Computed values

DFT (LDA) run on AlLa₂Si(100) surface (P2₁/m), 11.7 Å film finished: D(E) averaged from about 0.2 eV below to about 0.2 eV above EF = 1.189 states/eV per atom
DFT-PBEsol run on Pt2Si (I4/mmm) finished: D(E) averaged from about 0.4 eV below to about 0.4 eV above EF = 0.269 states/eV per atom
MVS run on GaCr₂C MAX phase, substitutional Sb impurity at the Ga site (Sb_Ga), 1 in 8 finished: D(E) averaged from about 0.4 eV below to about 0.4 eV above EF = 0.734 states/eV per atom, spin polarization ratio near the Fermi energy = 51.98 %, total spin magnetic moment of the cell = 29.09 Bohr magnetons, maximum local spin moment = 2.114 Bohr magnetons
r2SCAN+rVV10 run on Li2MgCoF6 (R3), Na substituting for Li (6-fold site), 1 in 8 finished: substitution energy = 0.59 eV
r2SCAN+SOC run on SrMg5Y4 (P4/mmm) finished: D(E) averaged from about 0.4 eV below to about 0.4 eV above EF = 0.936 states/eV per atom
DFT-r2SCAN run on Al₃Sc₂YN₆ (P-3m1), neutral missing Sc atom (V_Sc), 48-atom cell finished: average outward displacement of the defect's nearest neighbors = 0.107 Å, maximum host-atom displacement = 0.126 Å
DFT (LDA) run on ordered Hf₁.₇₅Ti₁.₂₅N₄ (Pm) finished: hole conductivity effective mass (directional harmonic mean) = 0.754 mₑ
DFT (LDA) run on InAgNi₄ (F-43m) (remark: not the ground state; doubtful) finished: D(E) averaged from about 0.4 eV below to about 0.4 eV above EF = 1.025 states/eV per atom
BLYP run on Cu₇Ag (Cmmm), neutral Ag on the Cu site (Ag_Cu) (site 3 of 3), 32-atom cell finished: D(E) averaged from about 0.4 eV below to about 0.4 eV above EF = 0.273 states/eV per atom
DFT-PBEsol run on SrCaCu2As2 (P-3m1), Te substituting for As, 1 in 8 finished: D(E) averaged from about 0.4 eV below to about 0.4 eV above EF = 0.320 states/eV per atom
DFT-PBEsol run on Fe4PtPd (F-43m), Au substituting for Fe, 6.25% Au finished: lattice parameter a = 6.725 Å, doped-site bond distance d_avg, averaged over the 6 nearest neighbours = 2.471 Å, per-atom volume change ΔV/V0 = 3.158 %
DFT-r2SCAN run on In₂NP (P3m1), substitutional Si impurity at the In site (Si_In) (site 2 of 6), 1 in 18 finished: lattice parameter a = 3.832 Å, length of lattice vector c = 18.91 Å, average distance from the impurity site to its closest neighbour = 1.743 Å, per-atom volume change ΔV/V0 = -1.474 %
HSE06+D3 run on ordered Hf₀.₇₅Ti₀.₂₅Se₂ (R-3m), two-dimensional structure, 1 layer finished: theoretical Eg (direct) = 0.891 eV
DFT-r2SCAN run on Y₂SSeH₂(11-20) surface (P-3m1), 3.8 Å film finished: IP = 5.97 eV
PET-OMat-S (machine-learned potential) run on Bi₂FeZr₃Hf₃ (P31m), substitutional Ti impurity at the Zr site (Ti_Zr), 1 in 9 finished: substitution energy = 0.43 eV
PET-OMat-S (machine-learned potential) run on NiIn4Ag (P4/mmm) finished: mean atomic volume = 21.4 Å^3/atom
DFT-r2SCAN run on TiAg₃F₇ (R3m), neutral Ar at an interstitial site (Arᵢ), 33-atom cell finished: maximum host-atom displacement = 2.223 Å
DFT-PBEsol run on Ni₃PtCoFe₃ (Fmmm), neutral Fe on the Ni site (Fe_Ni) (site 3 of 3), 32-atom cell, from the pure elements finished: defect formation energy = 0.32 eV
DFT-PBEsol run on Cu₆Ag (Immm) finished: D(E) averaged from about 0.2 eV below to about 0.2 eV above EF = 0.278 states/eV per atom
DFT-HSE06 run on BiBaK, thin film exposing the (11-20) face, about 12 Å thick, with Rb for the outermost K finished: theoretical Eg (direct) = 0.184 eV
DFT-r2SCAN run on Au4Ag3Sn2 (C2/m), (001) surface, 17.1 Å film finished: average nearest-neighbor distance = 2.825 Å, extent of the slab's atomic coordinates along the surface normal = 15.73 Å, minimum nearest-neighbour distance = 2.801 Å
DFT-HSE06 run on ZnRh₃La₂ (R-3m), substitutional Cu impurity at the Zn site (Cu_Zn), 1 in 4 finished: substitution energy = 0.81 eV
optB86b-vdW run on WNa₃O₄Cl (P4/nmm), substitutional P impurity at the O site (P_O), 1 in 16 finished: theoretical widest band gap in the vicinity of the Fermi level = 2.131 eV, theoretical electronic gap between occupied and empty levels = 0.372 eV
HSEsol+SOC run on Mo₃Zn₂O₈ (P6₃mc), substitutional Pb impurity at the Mo site (Pb_Mo), 1 in 6 (remark: doubtful: this method may have relaxed the cell to another structure than the given one) finished: theoretical widest band gap in the vicinity of the Fermi level = 0.637 eV, theoretical electronic gap between occupied and empty levels = 0.637 eV; vs lab value: undoped Mo3Zn2O8 (P63mc): band gap = 1.9 eV